Calculated properties

r2SCAN meta-GGA predicts that V2TiSrO8 [C2/c, No. 15] has a formation energy of -3.0 eV atom⁻¹.
r2SCAN+rVV10 gives Pd2Ba2Sb [C2/c, No. 15] a volume-normalized absorption cross section of a small nanosphere in water (400–700 nm) of 17 μm²/μm³ and a volume-normalized absorption cross section of a small nanosphere in water (700–1350 nm) of 6.0 μm²/μm³.
r2SCAN+rVV10 gives Y4Sb2PS [P2/m, No. 10] a 11 component of the elastic stiffness tensor in Voigt notation of 140 GPa, a 12 component of the elastic stiffness tensor in Voigt notation of 38.7 GPa, a 13 component of the elastic stiffness tensor in Voigt notation of 55.2 GPa, a 22 component of the elastic stiffness tensor in Voigt notation of 140 GPa, a 23 component of the elastic stiffness tensor in Voigt notation of 55.1 GPa and a 33 component of the elastic stiffness tensor in Voigt notation of 130 GPa.
r2SCAN meta-GGA predicts that Sn2In3IrCa3 [P-62m, No. 189] has a V/N of 25 A^3/atom.
r2SCAN+U predicts that Co2ZnSrF8 [P2/m, No. 10] has a total magnetic moment per atom of 0.0 μB/atom.
r2SCAN meta-GGA predicts that Ti2TaP2 [P4/mbm] has a shortest Ti–P bond length of 2.53 Å and a shortest Ta–P bond length of 2.54 Å.
r2SCAN+U predicts that NbPuO4 [C2/c, No. 15] has a largest local spin moment inside an integration sphere of 4.45 Bohr magnetons.
r2SCAN meta-GGA gives Rh5W3 [Amm2, No. 38] (remark: metallic, and in good metals electrons carry most of the heat) a κ_el at 300 K from the Wiedemann–Franz relation of 25 W m⁻¹ K⁻¹, a K/G of 1.99, a longitudinal speed of sound of 5.80 km s⁻¹, a transverse wave speed c_T of 3.18 km s⁻¹, an average elastic wave velocity v_m of 3.55 km s⁻¹, a T_D of 435 K and an amorphous limit of the lattice thermal conductivity of 1.1 W m⁻¹ K⁻¹.
r2SCAN+U gives VNaK2OF5 [I4mm, No. 107] a m_h* (ab plane) of 9.3 m_0.
r2SCAN meta-GGA predicts that Bi2CoSc5 [Pbam, No. 55] has a total magnetic moment per atom of 0.0 μB/atom.
r2SCAN meta-GGA gives Sc4SiS3 [I4/mmm, No. 139] a 11 component of the elastic stiffness tensor in Voigt notation of 232 GPa, a 12 component of the elastic stiffness tensor in Voigt notation of 33.5 GPa, a 13 component of the elastic stiffness tensor in Voigt notation of 33.4 GPa, a 33 component of the elastic stiffness tensor in Voigt notation of 213 GPa, a 44 component of the elastic stiffness tensor in Voigt notation of 51.8 GPa and a 66 component of the elastic stiffness tensor in Voigt notation of 52.3 GPa.
r2SCAN meta-GGA gives Sn2Co3Hf2 [R3m, No. 160] a shortest Co–Sn bond length of 2.62 Å and a shortest Hf–Co bond length of 2.62 Å.